Within GGA-PBE, LiPt2 (space group Fd-3m) is found to have a DOS within ~0.2 eV of E_F of 0.387 states/eV per atom.

Within GGA-PBE, Nb2CO (space group P3m1) (in the Nb2CN lattice) is found to have a DOS within ~0.2 eV of E_F of 0.395 states/eV per atom, a mean carrier speed at the Fermi energy of 2.546 10⁵ m/s, a direction-averaged Drude plasma frequency of 2.421 eV, an intraband plasma frequency ω_p (E ∥ ab) of 2.519 eV, an intraband plasma frequency ω_p (E ∥ c) of 2.213 eV and a ρ_0λ averaged over transport directions of 27.01 10⁻¹⁶ Ω m².

Within GGA-PBE, AlB2-type ZrB2 (space group P6/mmm) (+1.2% uniaxial strain along [11-20]) is found to have a DOS within ~0.2 eV of E_F of 0.108 states/eV per atom, a strain-induced change in total energy of 2.288 meV per atom and a uniaxial stress (tension positive) of 6.056 GPa.

TaMnH (space group Amm2) was studied in GGA-PBEsol, where its DOS within ~0.2 eV of E_F equals 0.485 states/eV per atom, its mean carrier speed at the Fermi energy equals 4.846 10⁵ m/s, its near-E_F spin polarization equals 17.41 % and its maximum local spin moment equals 1.546 μB.

Ir2Co3 (space group Immm) ((001) in-plane biaxial strain of -2.25%) was studied in r²SCAN, where its DOS within ~0.2 eV of E_F equals 0.991 states/eV per atom, its near-E_F spin polarization equals -36.47 % and its maximum local spin moment equals 1.958 μB.

Sc2Ru3Fe3C2 (space group P-4m2) was studied in GGA-PBE, where its DOS within ~0.2 eV of E_F equals 0.927 states/eV per atom, its near-E_F spin polarization equals -48.55 % and its maximum local spin moment equals 0.984 μB.

Within LDA, HgSiSb2 (space group R3m) (at 3 GPa) is found to have a DOS within ~0.2 eV of E_F of 0.378 states/eV per atom.

CuIn2GeO6 (space group P-6m2) was studied in LDA, where its DOS within ~0.2 eV of E_F equals 0.509 states/eV per atom and its maximum local spin moment equals 0.000 μB.

Within LDA, Pt3S2Se4 (space group Cm) is found to have a DOS within ~0.2 eV of E_F of 0.199 states/eV per atom.

Within GGA-PBE, rock-salt AgF (space group Fm-3m) ((110) in-plane biaxial strain of -0.5%) (remark: doubtful) is found to have a DOS within ~0.2 eV of E_F of 0.181 states/eV per atom.

La2In (space group P63/mmc) ((0001) in-plane biaxial strain of +2%) was studied in GGA-PBE, where its DOS within ~0.2 eV of E_F equals 1.650 states/eV per atom.

Co2PtNiSi4 (space group Pm) ((001) in-plane biaxial strain of -0.5%) was studied in GGA-PBEsol, where its DOS within ~0.2 eV of E_F equals 0.259 states/eV per atom, its strain-induced change in total energy equals 0.729 meV per atom and its direction-averaged in-plane stress σ_ip (positive for tension) equals -1.817 GPa.